HfSe$_{4}$Sn in P2/m, monoclinic, ultrathin sheet, 1-layer; r²SCAN+D3(BJ); mean distance to the nearest neighbour: 2.680 Å; height between the outermost atoms: 3.142 Å; lattice constant a: 3.762 Å; lattice constant b: 6.644 Å
(10-10) Ca$_{2}$F$_{6}$Pb surface in P-3m1, trigonal, 7.0 Å thin film; PBE; mean distance to the nearest neighbour: 2.259 Å; distance between the film's outermost nuclei: 5.913 Å; shortest distance between two atoms: 2.114 Å
MnP, (001) film, about 9 Å thick, with As for the outermost P; PBE; mean distance to the nearest neighbour: 2.299 Å; height between the outermost atoms: 8.469 Å; distance from a replaced site to the nearest atom of the rest of the film: 2.465 Å
α-PbF2 in Pnma, (001) surface, 3.8 Å film; r2SCAN; mean distance to the nearest neighbour: 2.288 Å; distance between the film's outermost nuclei: 2.053 Å; shortest distance between two atoms: 2.244 Å
(010) HfN$_{3}$TiZr surface in Imm2, orthorhombic, 8.9 Å thin film; PBEsol; mean distance to the nearest neighbour: 2.129 Å; distance between the film's outermost nuclei: 6.776 Å; shortest distance between two atoms: 2.046 Å
Ga2Al3As3Sb2 in R3m, (11-20) surface, 4.2 Å film; PBEsol; mean distance to the nearest neighbour: 2.471 Å; distance between the film's outermost nuclei: 2.986 Å; shortest distance between two atoms: 2.398 Å
(11-20) CSeTa$_{2}$ surface in P-6m2, hexagonal, 4.8 Å thin film; PBE; mean distance to the nearest neighbour: 2.253 Å; distance between the film's outermost nuclei: 4.050 Å; shortest distance between two atoms: 2.055 Å
(110) AgSe surface in F-43m, cubic, 19.0 Å thin film; PBE; mean distance to the nearest neighbour: 2.547 Å; distance between the film's outermost nuclei: 17.25 Å; shortest distance between two atoms: 2.516 Å